Calculated properties

Within LDA, a neutral Ga-site vacancy (site 2 of 3) in InGa3Al3P7 in R3m (42-atom cell) is found to have a largest spin moment on one atom of 0.190 μB.
Within PBEsol, substitutional S on the O site in H4CrO2Cl2 in C2/m (1 in 6) (remark: not the ground state; doubtful: the cell's symmetry or starting geometry may have kept it from a lower structure) is found to have a lattice constant a of 7.793 Å, a lattice constant b of 8.616 Å, a lattice constant c of 3.840 Å and a change in volume per atom of 4.840 %.
The (100) face of Ba2As in I4/mmm (12.3 Å film) was studied in optB88-vdW, where its density of states within about 0.2 eV of the Fermi level equals 0.807 states/eV per atom.
Within PBEsol, the (100) face of KLiS in P4/nmm (4.3 Å film) is found to have an electron affinity of 1.11 eV.
Mg5STeSe3 in Cm was studied in evGW0@r²SCAN, where its calculated band gap equals 3.62 eV.
Within PBEsol+D3, MgHgBeS3 in P3m1 (remark: doubtful: it includes the strain energy of another functional's geometry) is found to have a formation energy of -0.84 eV/atom.
A film, in (110) orientation, of MnCo2Al (about 10 Å thick) was studied in HSE06 (remark: doubtful: the cells may be in different spin or electronic states, so their differences needn't come from the stated change), where its work function equals 4.53 eV.
Within HSE06, the (010) face of Ag2HgSiS3Se in Cm (11.8 Å film) is found to have an electron affinity of 4.55 eV.
Substitutional B on the N site (site 4 of 4) in Ta3Nb4N7 in I4/mmm (14.3% B) was studied in r²SCAN+SOC, where its density of states within about 0.4 eV of the Fermi level equals 0.379 states/eV per atom.
A film, in (11-20) orientation, of CuCoS2 (about 12 Å thick (on the ordered crystal's own axes)) was studied in HSE06, where its ionization potential equals 6.23 eV.
TiNbAl3Pt3 in Pmm2 was studied in r²SCAN, where its transverse speed of sound in a polycrystal equals 2.694 km/s and its elastic Debye temperature equals 359.6 K.
The (110) surface of CrTiZrN3 in I4mm (4.3 Å film) was studied in r²SCAN, where its calculated band gap equals 0.00 eV.